First-principles data

Hg3Zn3Se3TeS2 in P31m, No. 157 by LDA (remark: doubtful: it includes the strain energy of another functional's geometry) → energy of mixing from HgZnSeTe and HgZnSeS in the P3m1 structure -7.283 meV/atom